When a shorted metal-ferroelectric-metal structure of Pca2_1 Hf₀.₅Zr₀.₅O₂(001) with Ti-terminated TiN(111) as top and bottom electrodes (8 cation planes thick, ordered alloy, rock-salt TiN strained to fit the film, abrupt single-domain model, polarization counted from cubic fluorite, with Ti in place of all the outermost cations at its top interface, polarized toward the top interface) is calculated with LDA on r²SCAN+rVV10 geometries (remark: the same calculation in HSE06 missed its lab check; sensitive to spin; the film became distorted at an interface), the conduction-band offset from the electrode Fermi level (P away from the interface) is 0.73 eV, the n-type SBH (polarization into the interface) is 0.58 eV, the hole Schottky barrier height with polarization pointing away from the interface is 3.26 eV and the p-type Schottky barrier with polarisation pointing towards the interface is 3.41 eV. When the reaction [C6H6N]* + Hf(MeCp)2Me(OMe) → Me* + [C6H6N]Hf(MeCp)2(OMe)* (Hf(MeCp)2Me(OMe) = methoxo(methyl)bis(methylcyclopentadienyl)hafnium) at a full inhibitor layer of aniline (bound by aniline → C6H6N* + ½ H2; 1.9 per nm²) on clean (0001) surface of ruthenium (1.57 nm² cell) is calculated with r²SCAN+rVV10, the d(Hf–N) of the reacting pair at the TS is 2.88 Å, the d(Hf–C) of the reacting pair at the TS is 2.61 Å and the d(C–Ru) of the reacting pair at the TS is 2.21 Å. We ran PBE0-D3(BJ)//ωB97X-D3(BJ) on the product complex for the gas-phase abstraction reaction TaI₅ + CH₃ → TaI₄ + CH₃I (doublet) (remark: not checked against measurements; strong spin-orbit coupling is left out) and found that its H_rel (298 K, separated reactants as zero) is -88.3 kJ/mol. We ran transition-state theory on rev-vdW-DF2//r²SCAN+rVV10 on the reaction [C5H7O2]* + Hf(NMe2)4 → NMe2* + [C5H7O2]Hf(NMe2)3* (Hf(NMe2)4 = tetrakis(dimethylamido)hafnium) at a full inhibitor layer of acetylacetone (enol) (bound by Hacac → C5H7O2* + ½ H2; 2.7 per nm²) on clean (110) surface of tungsten (1.48 nm² cell, gas at 10 Pa) (remark: not checked against measurements; from a constrained structure, not a true saddle; with estimated vibrations) and found that its log10(k/s⁻¹) from the adsorbed state at 250 °C is -21.2. When the reaction Al(N(CH3)2)3* + RhF6* → Al(N(CH3)2)3F* + RhF5* on Al/Rh-terminated RhAl(110) is calculated with optB88-vdW//rev-vdW-DF2 (remark: the same calculation in rev-vdW-DF2 missed its lab check; the path may rise further; a lower minimum lies just before the saddle; only an estimate, as no saddle converged; further bonds break past the saddle; the top lies below the separated reactants or products), the transition-state energy relative to the separately adsorbed reactants is -1.36 eV. When ring-opening reaction of cyclo[CCHCHCHCH]* to adsorbed CHCHCHCCH over Cu(111) is calculated with rev-vdW-DF2 (remark: not checked against measurements), the surface reaction energy ΔE, each adsorbate in its own cell is 0.78 eV. When an Al vacancy defect in YAl₂ in Fd3̄m is calculated with RPBE (remark: the same calculation in r2SCAN missed its lab check on diffusion in compounds), the diffusion barrier is 0.79 eV and the activation enthalpy of diffusion, ΔH_f + ΔH_m, at stoichiometry and 300 °C is 2.32 eV. When 4H-SiC (P63mc) with N on 2.78% of the C sites (1.3×10²¹ cm⁻³) (periodic array of neutral dopants, site beside 4 Si (hexagonal), at the undoped r2SCAN lattice, site symmetry 3m, no spin-orbit coupling) is calculated with HSE06 on r²SCAN geometries (remark: not checked against measurements; another form is close in energy, and other methods may prefer it), the E(lowest split CBM level, doped) − E_CBM(undoped) is -0.064 eV, the fraction of conduction-band-edge spectral weight in the lowest of the split levels is 92 %, the energy shift on doping of the second-lowest component of the split conduction band minimum is 0.010 eV and the fraction of conduction-band-edge spectral weight in the second lowest of the split levels is 8 %.